Computed values

amorphous indium zinc oxide (In:Zn = 1:2 in atomic ratio) with interstitial hydrogen by DFT (r2SCAN) (remark: a learned potential made the glass; not checked against measurements; the RPA puts such levels lower in energy) => standard deviation over samples of the transition level (+1/-1, between each charge's most stable site, counting only the hydride at -1) 0.10 eV
interstitial H in amorphous In-Ga-Zn oxide (In:Ga:Zn = 1:4:1) by DFT (r2SCAN) (remark: a learned potential made the glass; not checked against measurements; the RPA puts such levels lower in energy) => standard deviation over samples of the transition level (+1/-1, between each charge's most stable site, counting only the hydride at -1) 0.18 eV